Computed values

Q: What does AMSET without the carriers' screening of phonons (r²SCAN's bands fitted to HSE06's, with spin-orbit coupling) give for SnZnO2 (space group C2/m)?
A: The share of polar phonons in the pure crystal's scattering of holes at 900 K is 81 %, the ratio of the best axis's peak power factor with holes at 900 K by AMSET to the worst axis's at that doping is 2.5, the peak power factor with holes at 900 K by AMSET along the best axis is 5.7 μW/(cm K²), the conductivity with 10¹⁹ holes per cm³ at 900 K by AMSET is 1 S/cm and the mobility with 10¹⁹ holes per cm³ at 900 K by AMSET is 0.0 cm²/(V s).